Computed values

When dicarbonyl(cyclopentadienyl)(ethyl)ruthenium adsorbed on a full inhibitor layer of butanethiol (bound by BuSH → C4H9S* + ½ H2; 6.1 per nm²), less one molecule per cell, on bare Cu(111) (1.48 nm² cell) is calculated with r2SCAN+rVV10 (remark: not checked against measurements), the energy of molecular adsorption, with negative values meaning bound is -0.53 eV.
We ran r2SCAN+rVV10 on bis(ethylcyclopentadienyl)ruthenium adsorbed on a full inhibitor layer of (3-aminopropyl)triethoxysilane (bound by APTES → SiC9H22NO3* + ½ H2; 1.3 per nm²), less one molecule per cell, on bare Ru(0001) (1.57 nm² cell) (remark: not checked against measurements) and found that its energy of molecular adsorption, with negative values meaning bound is -1.82 eV.
When H2 adsorbed on amorphous Ta2O5 with 4.7 OH per nm², carrying the product of O-H* + MoCp2H2 → O-MoH(C5H5)2* + H2 (1.27 nm² cell) is calculated with ωB97M-V//r2SCAN+rVV10 (remark: not checked against measurements; one patch of a glass that a learned potential made; the precursor's own reaction is doubtful; the slab has a lower form), the energy of molecular adsorption, with negative values meaning bound is -0.10 eV.
When MoCl5 adsorbed on a full inhibitor layer of benzenethiol (bound by PhSH → C6H5S* + ½ H2; 2.0 per nm²) on clean W(110) (1.48 nm² periodic slab model) is calculated with r2SCAN+rVV10 (remark: not checked against measurements; the inhibitors move aside, over an unknown barrier), the energy of molecular adsorption, with negative values meaning bound is -4.11 eV.
We ran HSE06-D3(BJ)//r2SCAN+rVV10 on HfCl4 adsorbed on a full inhibitor layer of (dimethylamino)trimethylsilane (bound by SiMe3(NMe2) + H* → SiC3H9* + C2H7N; 2.5 per nm²), less one molecule per cell, on OH-terminated α-cristobalite SiO<sub>2</sub>(101) (single silanols, 4.9 OH/nm²) (1.63 nm² periodic slab model) (remark: not checked against measurements) and found that its energy of molecular adsorption, with negative values meaning bound is -1.23 eV.
We ran RPBE//r2SCAN+rVV10 on Mo(CO)6 adsorbed on clean TiN(100) (1.16 nm² periodic slab model) (remark: not checked against measurements) and found that its energy of molecular adsorption, with negative values meaning bound is 0.80 eV.
When Mo(CO)6 adsorbed on bare NiSi(010), in the setting Pnma, whose b is the shortest axis (1.13 nm² cell) is calculated with optB88-vdW//r2SCAN+rVV10 (remark: not checked against measurements; the slab has a lower form), the energy of molecular adsorption, with negative values meaning bound is -1.03 eV.
When Mo(CO)6 adsorbed on pristine Si–Co–Si trilayer-terminated CoSi<sub>2</sub>(111) (1.10 nm² periodic slab model) is calculated with optB88-vdW//r2SCAN+rVV10 (remark: not checked against measurements; a lower, reacted state exists; includes a rearrangement of the surface; the adsorbed molecule has a nearly broken bond), the energy of molecular adsorption, with negative values meaning bound is -0.25 eV.